First-principles data

Formula & System & Functional & Remark & Initial-state Zn 1s binding-energy shift (relative to its element's mean in the defect-free film) [eV] & Initial-state Zn 1s binding-energy shift (relative to the same atom without the defect) [eV] \\
\hline
InGaZnO$_{4}$ in the amorphous state & Zn atom (bonded to 4 O; to 5 O without the defect; 2.48 Å from the defect) at an O vacancy holding two H (charge +2; as one H on metal and a hydroxyl; the missing O was bonded to 2 In, 1 Ga and 1 Zn; nearest metals Ga at 2.0 Å, In at 2.2 Å, Zn at 2.5 Å, In at 2.5 Å and Zn at 3.2 Å) & r²SCAN & not checked against measurements; a learned potential made the glass; without the cell's charged background, about 0.2 eV higher per unit of positive charge; with the core hole its sign may differ & 0.13 & 0.35 \\